Simulation summary

When P substituting for O in Sr2Bi2O2S3 (C2/m) (1 in 6) is calculated with LDA (remark: doubtful), the calculated largest gap near E_F is 0.981 eV.

We ran HSE06+D3(BJ) on ordered W₀.₅Mo₀.₅S₁.₅Se₀.₅ (Imm2) and found that its calculated largest gap near E_F is 1.035 eV and its calculated occupied-unoccupied gap is 1.035 eV.

We ran PBEsol on oxygen-site sulfur (SO) (site 2 of 3) in Mn4 O8 Sn1 (C2/m) (1-in-16 replacement) (remark: not the ground state) and found that its calculated largest gap near E_F is 0.213 eV and its calculated occupied-unoccupied gap is 0.213 eV.

When a neutral Cs vacancy in CsLaIn2Br6 (R3) (40-atom cell) is calculated with HSE06, the calculated largest gap near E_F is 2.626 eV and the calculated occupied-unoccupied gap is 0.000 eV.